Computed values

Within SCAN0, PdGa2F8 (C2/m) (under 2 GPa pressure) is found to have a computed band gap of 4.0 eV. Within HSE06, BaSrAgBi (F-43m) (under biaxial strain of +2% in the (111) plane) is found to have a computed band gap of 0.2 eV. Within rVV10, NbVS2Se2 (P-3m1) is found to have a computed band gap of 0.0 eV. Within rVV10, C4H4As8 (P21/c) is found to have a computed band gap of 0.5 eV. Ti5Ir6Al (Immm) was studied in HSE12, where its computed band gap equals 0.0 eV. rock-salt CdTe (Fm-3m) (-1.5% biaxial strain in the (110) plane) was studied in HSE06, where its computed band gap equals 0.0 eV. Experimentally, CdTe (F-43m) has a band gap of 1.4 eV (p-type electrode). Within HSE06, Mg2Cd5Te7 (R3m) (under biaxial strain of +0.75% in the (0001) plane) is found to have a computed band gap of 1.8 eV. pseudobrookite MgTi2O5 (under biaxial strain of -1.6% in the (010) plane) was studied in r2SCAN, where its computed band gap equals 3.3 eV. In experiments on unstrained MgTi2O5 (pseudobrookite, Cmcm), the band gap is 3.4 eV. Within PBEsol+SOC, USn (R-3m) ([0001] axis strained uniaxially by +0.8%) is found to have a computed band gap of 0.0 eV. Within HSE06, Fe2Te3O12 (P21/c) (remark: not the ground state) is found to have a computed band gap of 3.5 eV. Cu4P3S4 (P-1) (constrained to the Cu4P3Se4 lattice) was studied in M08-SO, where its computed band gap equals 4.3 eV. Within HSE12s, Ga4NPAs2 (P-4m2) is found to have a computed band gap of 0.8 eV.